First-principles data

TASK run on an N vacancy near the interface of Al2O3 on GaN(0001), 4.1 Å into the GaN from interface 1, the Ga face, (0001), of GaN against Al2O3, at a site bonded to 4 Ga (remark: one site in one model; shallow levels aren't counted) finished: stable charge state at the VBM of GaN = 1 e, stable charge q at the GaN conduction-band edge Fermi level position = -1 e
TASK run on an N dangling bond (backed by three Ga) near the interface of Al2SiO5 on GaN(0001), 1.3 Å into the GaN from interface 2, the N face, (000-1), of GaN against Al2SiO5 (remark: one site in one model; shallow levels aren't counted) finished: stable charge state at the VBM of GaN = 0.00 e, stable charge q at the GaN conduction-band edge Fermi level position = -1 e
TASK run on H interstitial at SiO2/polar GaN interfaces, 3.9 Å inside the amorphous SiO2 from interface 2, where it meets the N face (000-1) of GaN, charge +1 geometry bonded to 1 O, charge -1 geometry bonded to 1 Ga (remark: one site in one model; shallow levels aren't counted; probably a metastable form) finished: stable charge state at the VBM of GaN = 1 e, stable charge q at the GaN conduction-band edge Fermi level position = -1 e
HISS run on an N vacancy near the interface of Si3N4 on the polar faces of GaN, 4.0 Å into the amorphous Si3N4 from interface 2, the N face, (000-1), of GaN against Si3N4, at a site bonded to 3 Si (remark: one site in one model; shallow levels aren't counted; the defect moves or rebonds away from this site) finished: stable charge state at the VBM of GaN = 3 e, stable charge q at the GaN conduction-band edge Fermi level position = -1 e
HISS run on N vacancy near the heterointerface of Al0.25Ga0.75N grown pseudomorphically on GaN(0001), 6.1 Å into the Al0.25Ga0.75N from interface 1, the Ga-face (0001) of GaN against Al0.25Ga0.75N, site bonded to 1 Al + 3 Ga (remark: one site in one model; shallow levels aren't counted) finished: stable charge state at the VBM of GaN = 3 e, stable charge q at the GaN conduction-band edge Fermi level position = -1 e
r2SCAN run on H interstitial near the interface of pseudomorphic Al0.5Ga0.5N with GaN(0001), 2.4 Å into the Al0.5Ga0.5N from interface 1, the Ga face, (0001), of GaN against Al0.5Ga0.5N, bonded to 1 N at charge +1, bonded to 2 Al + 1 Ga at charge -1 (remark: one site in one model; shallow levels aren't counted; its depth differs with its charge) finished: stable charge state at the VBM of GaN = 1 e, stable charge q at the GaN conduction-band edge Fermi level position = -1 e